First-principles data

DFT (PBEsol) run on H-passivated Si(100)-2×1 surface made up of H–Si–Si–H dimers, band of the C-C stretch of CH bonded to two C and Hf (2 modes per cell) at the reacting site after the step Si-H* + HfCp(NMe2)3 → Si-Hf(C5H5)(NMe2)2* + HNMe2, 1.2 nm² per periodic cell (remark: the product may have lower forms) finished: mean length of the stretching bonds = 1.419 Å
RPBE//r2SCAN+rVV10 run on bare W(110), reaction PC4H11O3* → PC4H10O2* + HO* at a full inhibitor layer of butylphosphonic acid (bound by BuPO3H2 → PC4H10O3* + ½ H2; 5.4 per nm²), 1.48 nm² cell (remark: r2SCAN+rVV10 missed its lab check on layers' densities and losses; an unconfirmed saddle; other bonds change too) finished: largest barrier from a minimum on the path itself = 1.07 eV
HSE06 hybrid DFT run on Si2N2O (Cmc21), O on N's site next to O on N's site, in its lowest form at each charge (remark: not checked against measurements) finished: lowest principal value of the elastic dipole (positive if it expands the crystal) (charge -2, Fermi level at the valence band top) = 1.2 eV, middle principal value of the elastic dipole (positive if it expands the crystal) (charge -2, Fermi level at the valence band top) = 9.5 eV, highest principal value of the elastic dipole (positive if it expands the crystal) (charge -2, Fermi level at the valence band top) = 16.1 eV
r2SCAN+rVV10 run on clean Mo(110), reaction Ru(EtCp)2 → C14H17Ru* + H* (by C-H scission; Ru(EtCp)2 = bis(ethylcyclopentadienyl)ruthenium) at a full inhibitor layer of (dimethylamino)trimethylsilane (bound by SiMe3(NMe2) → SiC5H14N* + ½ H2; 2.0 per nm²), in-plane cell area 1.54 nm² (remark: not checked against measurements; the inhibitors move aside, over an unknown barrier) finished: transition-state energy (relative to the separated reactants) = 0.58 eV, activation barrier (from the adsorbed state) = 1.35 eV, shift of the transition-state energy by the inhibitor (inhibited less uninhibited surface, each at its best site) = 3.67 eV, reaction energy (from the separated reactants to the adsorbed products) = -0.50 eV
HSE06 hybrid DFT run on Nb3B4 (Immm), r2SCAN structure, axes a < b < c finished: mean Fermi velocity = 8.18 ×10⁵ m/s
r2SCAN ΔSCF on r2SCAN+rVV10 geometries run on dried amorphous SiO2 surface with strained, exposed Si and a free OH density of 1.4 nm⁻², O atom (bonded to H and C) of intact adsorbed HCOOH, θ = 0.69 nm⁻² (remark: not checked against measurements; one small patch, and a learned potential made the glass; the surface is metastable, as it has a lower form; at best metastable, as a reacted form is lower; less sure, as electrons probably drifted into a level that the hole pulls down) finished: core-level O 1s binding-energy shift (relative to O bonded to H and C in gaseous HCOOH) = 1.85 eV, final-state (screening) part of the O 1s shift (relative to O bonded to H and C in gaseous HCOOH) = -0.92 eV
PBE0-D3(BJ)//ωB97X-D3(BJ) run on I-atom loss on electron ionization of gaseous NbI3 (products: NbI2⁺ + I + 2 e⁻) (remark: not checked against measurements; includes a large, rough spin-orbit shift) finished: thermochemical threshold energy at 0 K = 10.60 eV
rev-vdW-DF2 run on formation of CHCHCH* and C2* from CHCHCHCC* on (10-11)-oriented hexagonal MoSi2 with a terminating Si layer finished: C-C distance in the transition state (breaking bond) = 2.33 Å, magnitude of the transition state's imaginary frequency (rigid slab) = 270 cm-1, net Bader charge on the adsorbate in the transition state = -4.46 e, zero-point correction to the forward barrier = -0.13 eV
r2SCAN + Landauer transport run on CsCl-type IrAl(110) / 4 atomic planes of bcc Ta(110) / CsCl-type IrAl(110) junction, lowest layer named first, shared in-plane supercell holding 4:6:4 surface cells, peak strain 3.1%, angle between close-packed rows across the lower interface 16°, across the upper 16° (remark: this method missed its lab check on sharp joins of pure metals; an idealized interface) finished: specific resistance = 12.2 fΩ m², mean electron reflection probability = 79.9 %, Landauer conductance per area = 0.06534 ×10¹⁵ S/m²
rev-vdW-DF2 run on O2* dissociation to 2 O* on Cp/Rh(111) at 1.9 Cp/nm², slab cell with a surface area of 1.57 nm² (remark: this method missed its lab check on clean surfaces' barriers) finished: activation barrier from the adsorbed reactant = 0.06 eV, reverse activation barrier from the separately adsorbed products = 2.61 eV
transition-state theory on r2SCAN+rVV10 run on bare TiN(100) surface, reaction MoCp2H2 → MoH2(C5H5)* + C5H5* (MoCp2H2 = bis(cyclopentadienyl)dihydridomolybdenum) at a full inhibitor layer of butanethiol (bound by BuSH → C4H9S* + ½ H2; 5.6 per nm²), lateral cell area 1.78 nm², under 10 Pa of gas (remark: not checked against measurements; from a constrained structure, not a true saddle; the final products' energy is unknown; the inhibitors move aside, over an unknown barrier; the reference layer relaxed to a lower form; with estimated vibrations) finished: log10 of the net rate per site in s⁻¹, ignoring competing reactions (150 °C) = -91.3, log10 of the net rate per site in s⁻¹, ignoring competing reactions (250 °C) = -74.0, log10 of the net rate per site in s⁻¹, ignoring competing reactions (350 °C) = -62.2
r2SCAN meta-GGA run on AlRu (Pm-3m, cubic), isotropic in-plane tensile strain, (100) orientation, out-of-plane lattice spacing optimized (remark: run without spin, though a magnetic state lies lower at the highest stress; past the first instability in r2SCAN) finished: strain normal to the plane (at 12% biaxial strain) = -7.4 %, strain normal to the plane (at 14% biaxial strain) = -8.5 %, strain normal to the plane (at 16% biaxial strain) = -9.5 %, strain normal to the plane (at 18% biaxial strain) = -11.1 %